β-NiAl, uniaxial [110] strain of +2% by HSE06 (remark: without LO-TO splitting) -> highest zone-center phonon 297 cm⁻¹
L21 TiCu2Al by r²SCAN (remark: without LO-TO splitting) -> highest zone-center phonon 298 cm⁻¹